Calculations on an O atom (neighbours Zn at 1.99 Å (which has 4 O), In at 2.15 Å (4 O), In at 2.18 Å (5 O), In at 2.34 Å (6 O); 1.94 Å from the defect) at an O vacancy (charge +2; the missing O was bonded to 2 In and 2 Zn; nearest metals Zn at 2.0 Å, In at 2.2 Å, In at 2.5 Å, Zn at 2.6 Å and Ga at 3.1 Å) in amorphous InGaZnO4 (spectral broadening 1 eV, measured ZnO peak used as the energy calibration standard) with r²SCAN with half a core hole (remark: not checked against measurements; a learned potential made the glass; includes a lasting rearrangement of the glass) yield a peak cross-section of the O K-edge absorption (1st of 2 peaks) of 1.11 Mb and a peak cross-section of the O K-edge absorption (2nd of 2 peaks) of 0.91 Mb.